Q: What does PET-OMat-S (machine-learned potential) give for AuCoSi₂ [Pmn2₁, no. 31]?
A: The average volume per atom is 14.4 Å³/atom.

Task: estimate the vdW-DF-cx result for TaCs₃O₈ [I-42m, no. 121].
Answer: average volume per atom 18.7 Å³/atom

Q: What does PBE give for RuMo [R-3m, no. 166]?
A: The average volume per atom is 14.8 Å³/atom.

Q: What does GFN1-xTB (tight binding) give for Ge₅C [P3m1, no. 156]?
A: The average volume per atom is 20.6 Å³/atom.